{"compound": "amorphous SiO2 with 4.1 OH per nm²", "system": "reaction O-[C4H12NSi]* + Ta(NMe2)5 → O-Ta(NMe2)4* + [C4H12NSi]NMe2 (Ta(NMe2)5 = pentakis(dimethylamido)tantalum) at a full inhibitor layer of bis(dimethylamino)dimethylsilane (bound by SiMe2(NMe2)2 + H* → SiC4H12N* + C2H7N; 2.1 per nm²), less one molecule per cell,, 1.45 nm² cell, gas at 10 Pa", "method": "transition-state theory on optB88-vdW//r2SCAN+rVV10", "remark": "not checked against measurements; from a constrained structure, not a true saddle; one patch of a glass that a learned potential made; the reference layer relaxed to a lower form; the slab has a lower form; with estimated vibrations", "log10 of the rate constant of the reaction from the adsorbed state in s⁻¹ (250 °C)": -3.6}
{"compound": "vacancy-compensated In-doped Pca2₁ HfO2, In on 6.25% of cation sites and vacancies on 1.56% of O sites", "system": "film orientation (001), +2% biaxial strain, Hf30In2O63 simulation cell, one quasi-random structure", "method": "r2SCAN+rVV10", "density [g/cm³]": 9.990, "effective polar phonon frequency [cm-1]": 285}
{"compound": "4H-SiC", "space_group": "No. 186", "system": "(F_i–Cl_C) defect complex, ground-state configuration in each charge state", "method": "DD-r2SCAN", "remark": "not checked against measurements", "lowest principal value of the elastic dipole (positive if it expands the crystal) (charge 0) [eV]": 23.9, "middle principal value of the elastic dipole (positive if it expands the crystal) (charge 0) [eV]": 29.3, "highest principal value of the elastic dipole (positive if it expands the crystal) (charge 0) [eV]": 34.2}
{"compound": "a-In-Ga-O (cation ratio In:Ga = 1:2)", "system": "24 In atoms, non-defective cell, melt-quench realization 2", "method": "r2SCAN", "remark": "not checked against measurements; a learned potential made the glass", "mean initial-state In 1s binding-energy shift (of the 14 bonded to 5 O, relative to the mean of all) [eV]": 0.06, "mean initial-state In 1s binding-energy shift (of the 10 bonded to 6 O, relative to the mean of all) [eV]": -0.08}
{"compound": "amorphous InGaZnO4 of low density (5.24 g/cm³)", "system": "O atom (bonded to 2 Ga and 1 Zn at 1.83 to 1.96 Å), defect-free, quenched sample 2", "method": "r2SCAN", "remark": "such values missed their lab check; a learned potential made the glass", "quadrupole coupling C_Q of ¹⁷O [MHz]": -4.45, "field-gradient asymmetry η": 0.86}
{"compound": "β-Si3N4(0001) with 6.0 F and 6.0 NH per nm²", "system": "recoil ejection of NH from the surface, kick 50° from the outward normal at a random open azimuth to the group NH as a whole, which has 2 N-Si bonds to the surface and whose N lies 1.32 Å below the highest atom, 1.50 nm² cell at 0 K", "method": "r2SCAN molecular dynamics", "remark": "not checked against measurements", "outward kinetic energy left to the NH once it has escaped (estimated after a recoil of 11.63 eV) [eV]": 1.15, "outward kinetic energy left to the NH once it has escaped (estimated after a recoil of 13.22 eV) [eV]": 2.51, "outward kinetic energy left to the NH once it has escaped (estimated after a recoil of 17.06 eV) [eV]": 3.72}
{"compound": "diamond cubic Si", "space_group": "No. 227", "system": "(O_i–V_Si) defect complex, charge +1, spin 1/2, about C2v symmetry, nucleus: Si with 3 Si at 2.32 to 2.33 Å, with the most spin, mean of 2 alike", "method": "PBEsol on HSE06 geometries", "remark": "another electronic state than HSE06's", "net spin on the atom (in its Voronoi cell) [electrons]": 0.072}
{"compound": "pristine monoclinic HfO2(-111)", "system": "F atom (in C5HF6O2; bonded to C; F-C 1.33 Å; one of 2 alike) of reacted hexafluoroacetylacetone (enol) (split into C5HF6O2 (on Hf) and H (on O)), areal coverage of 0.76 per square nanometer", "method": "HSE06 ΔSCF on r2SCAN+rVV10 geometries", "remark": "not checked against measurements; other products may be lower", "core-level F 1s binding-energy shift (relative to F bonded to C in gaseous Hhfac, 1.34 Å from its heavy neighbour) [eV]": -0.45}
{"compound": "zero-bias junction of w-GaN(0001) with N-terminated NbN(111) on both sides", "system": "8-cation-layer monodomain film, abrupt interfaces, NaCl-type NbN strained to match", "method": "RPBE on r2SCAN+rVV10 geometries", "remark": "the same calculation in r2SCAN+rVV10 missed its lab check; includes any change in the interface's bonding", "change in the electron barrier on polarization switching (pointing away from the electrode minus toward it) [eV]": 0.36}
{"compound": "the gas-phase abstraction Ru(C2H5)Cp(CO)2 + H → Ru(CH3CH)Cp(CO)2 + H2", "method": "r2SCAN-D4//ωB97X-D3(BJ)", "remark": "the same calculation in ωB97M-V missed its lab check on transition metals' reaction enthalpies", "reaction enthalpy at 298 K [kJ/mol]": -46.4}
{"compound": "2H-WS2", "system": "point defect C_i", "method": "HSE06", "remark": "a lower state may be missing; this method missed its lab check", "transition level above valence band (0/-1) [eV]": 0.69, "transition level below conduction band (0/-1) [eV]": 0.90, "transition level above valence band (-1/-2) [eV]": 1.24, "transition level below conduction band (-1/-2) [eV]": 0.35}
{"compound": "a-In-Ga-O (cation ratio In:Ga = 3:1)", "system": "In atom (bonded to 6 O; 3.68 Å from the defect) at an O vacancy (charge 0; the missing O was bonded to 2 In and 1 Ga; nearest metals Ga at 1.6 Å, In at 2.0 Å, In at 2.6 Å, In at 2.9 Å and In at 3.7 Å)", "method": "r2SCAN", "remark": "such values missed their lab check, which had only other elements; a learned potential made the glass", "quadrupole coupling C_Q of ¹¹⁵In [MHz]": 220, "field-gradient asymmetry η": 0.68}
{"compound": "reaction Ru(C6H6)(tmm)(g) → Ru(s) + 7 C(s) + 3 CH4(g)", "system": "tmm: trimethylenemethane", "method": "rev-vdW-DF2", "remark": "this method missed its lab check, putting depositions too far uphill", "electronic reaction energy [eV]": -5.36, "reaction free energy with each gas at 1 bar (200 °C) [eV]": -6.56, "reaction free energy with each gas at 1 bar (300 °C) [eV]": -6.78, "reaction free energy with each gas at 1 bar (400 °C) [eV]": -6.99}
{"compound": "Al(C2H5)2Cp adsorbed on Al/Ir-terminated IrAl(110)", "method": "optB88-vdW//rev-vdW-DF2", "remark": "the same calculation in rev-vdW-DF2 missed its lab check", "formation energy (against Al(C2H5)2Cp(g)) [eV]": -3.00, "formation energy (against Al(s), CH4(g) and H2(g)) [eV]": 5.42}
{"compound": "Ru(0001) with one hcp-bound O atom per four top-layer Ru atoms (2×2 periodicity)", "system": "C atom (in C2H6N; bonded to 3 H and N; C-N 1.47 Å) of the adsorbed product of the step Hf(NMe2)4 → Hf(NMe2)3* + NMe2*, areal coverage of 0.99 per square nanometer", "method": "RPBE ΔSCF on r2SCAN+rVV10 geometries", "remark": "not checked against measurements; the product may have lower forms", "core-level C 1s binding-energy shift (relative to C bonded to 3 H and N in gaseous Hf(NMe2)4, after adding the adsorbate-free surface's work function) [eV]": -0.65}
{"compound": "reaction SiH* → H* + Si* on Si-terminated TiSi(210) (axes b < c < a)", "method": "rev-vdW-DF2", "remark": "this method missed its lab check", "activation barrier from the adsorbed reactant [eV]": 0.28}
{"compound": "Cu", "space_group": "No. 225", "system": "intrinsic-type stacking fault on the (111) plane, 2% in-plane biaxial compression", "method": "r2SCAN", "remark": "rough", "expansion normal to the fault [Å]": 0.01}
{"compound": "the gas-phase reaction HfBr(OMe)3 → HfBr(OMe)2 + OMe", "method": "ωB97M-V//PBE0-D3(BJ)", "remark": "not checked against measurements", "bond dissociation enthalpy at 298 K [kJ/mol]": 491.3, "Gibbs energy of reaction at 298 K and 1 bar [kJ/mol]": 437, "Gibbs energy of reaction at 500 K and 1 bar [kJ/mol]": 398, "Gibbs energy of reaction at 700 K and 1 bar [kJ/mol]": 358}
{"compound": "a-In-Zn-O (cation ratio In:Zn = 1:1)", "system": "Zn atom (bonded to 4 O; to 5 O without the defect; 3.52 Å from the defect) at an O vacancy holding two H (charge 0; as two H on metals; the missing O was bonded to 3 In and 1 Zn; nearest metals Zn at 1.9 Å, In at 2.1 Å, In at 2.2 Å, In at 2.7 Å and Zn at 3.2 Å)", "method": "r2SCAN", "remark": "not checked against measurements; a learned potential made the glass; with the core hole its sign may differ", "initial-state Zn 1s binding-energy shift (relative to its element's mean in the defect-free film) [eV]": -0.27, "initial-state Zn 1s binding-energy shift (relative to the same atom without the defect) [eV]": 0.02}
{"compound": "isolated Ni adatom on the clean, Ti-terminated TiN(111) surface", "method": "rev-vdW-DF2", "remark": "the same calculation in r2SCAN+rVV10 missed its lab check on barriers; the program warned about an electronic state", "hopping diffusion barrier in the easiest direction [eV]": 0.165}
{"compound": "electron-attachment-induced cleavage of vapor-phase AlFBr into neutral AlF and the atomic bromine anion", "method": "PBE0-D3(BJ)//ωB97X-D3(BJ)", "remark": "not checked against measurements", "thermochemical threshold energy at 0 K [eV]": -0.90}
{"compound": "amorphous mixed oxide of indium, gallium and zinc in the atomic proportions 3:1:2", "system": "Zn atom (bonded to 4 O at 1.90 to 2.05 Å) (the lower in coupling of 2 such), non-defective cell, melt-quench realization 4", "method": "r2SCAN with semicore states", "remark": "such values missed their lab check; a learned potential made the glass; the sign means little, as η is near 1", "quadrupole coupling C_Q of ⁶⁷Zn [MHz]": 19.5}
{"compound": "regular Si atom (as a self-trapping site) near the interface of monoclinic HfO2(001) on amorphous SiO2", "system": "interface 1, depth 0.6 Å into a-SiO2, 4 oxygen neighbors", "method": "HSE06", "remark": "one site in one model; shallow levels aren't counted; includes a wider rearrangement of the stack; the carrier is trapped on other atoms nearby", "stable charge with the Fermi level at the VBM of monoclinic HfO2 [e]": 2, "stable charge with the Fermi level at the CBM of monoclinic HfO2 [e]": -2}
{"compound": "Br-covered TaSi2(10-12) surface with Si termination (atomic Br adlayer)", "system": "supercell area of 1.53 nm²", "method": "RPBE//rev-vdW-DF2", "remark": "not checked against measurements; the surface itself rearranges; may be far too high, as forms that rebuild the surface were set aside", "mean formation energy per adsorbate (9.8 per nm², against Br2(g)) [eV]": -0.90, "mean formation energy per adsorbate (10.5 per nm², against Br2(g)) [eV]": -0.81}